When Bi3SbTe6 (space group Cm, no. 8) is calculated with PBE+D3(BJ), the E_form is -0.20 eV per atom.
When Sc3InO6 (space group R3, no. 146) is calculated with r²SCAN (remark: doubtful: it includes the strain energy of another functional's geometry), the E_form is -3.34 eV per atom.
We ran MACE-MPA-0 (machine-learned potential) on HfSiO4 (hafnium(IV) silicate) (space group P2, no. 3) and found that its E_form is -3.21 eV per atom. Experimentally, HfSiO4 (hafnon (zircon structure), I41/amd) has a formation enthalpy of -2050.6 kJ/mol (298 K, drop solution calorimetry).
We ran PBE+D3(BJ) on a sheet of Bi4Sb2Te9 (space group C2/m, no. 12) (1-layer slab) and found that its E_form is -0.10 eV per atom.
When Cs2PbSnI5Cl (space group Pmmm) is calculated with PBEsol (remark: doubtful: it includes the strain energy of another functional's geometry), the E_form is -1.15 eV per atom.
We ran r²SCAN on GaAgCs2F6 (space group Fm-3m, no. 225) (remark: doubtful: it includes the strain energy of another functional's geometry) and found that its E_form is -2.68 eV per atom.
When GeC7 (space group P-43m, no. 215) is calculated with AM05, the E_form is 0.73 eV per atom.
We ran BLYP on Pb5S4Se (space group R-3m, no. 166) (remark: doubtful: it includes the strain energy of another functional's geometry) and found that its E_form is -0.60 eV per atom.
When Pb6Sn2Se5Te3 (space group Pm, no. 6) is calculated with PBEsol, the E_form is -0.44 eV per atom.
When Hg2Zn3S4Se (space group R3m) is calculated with PBE+D3(BJ) (remark: doubtful: it includes the strain energy of another functional's geometry), the E_form is -0.53 eV per atom.
When KH2OCl3 (space group Pc, no. 7) is calculated with MS2 (remark: doubtful: it includes the strain energy of another functional's geometry), the E_form is -1.02 eV per atom.
When Hf2CSi (space group Pmc2_1, no. 26) is calculated with r2SCAN+D3(BJ) (remark: doubtful: it includes the strain energy of another functional's geometry), the E_form is -0.46 eV per atom.
When Bi2Pd3Se2 (space group C2/m, no. 12) is calculated with RPBE, the E_form is -0.35 eV per atom.
When Bi8O8TeSe3 (space group C2/m, no. 12) is calculated with SevenNet-l3i5 (machine-learned potential), the E_form is -0.96 eV per atom.
We ran PET-MAD-S 1.6 (machine-learned potential) on CaGa2Sb2 (space group R-3m) and found that its E_form is -0.56 eV per atom.
We ran PET-OMat-S (machine-learned potential) on a sheet of HfVTe4 (space group P2/m) (1 layer) (remark: doubtful: it includes the strain energy of another functional's geometry) and found that its E_form is -0.55 eV per atom.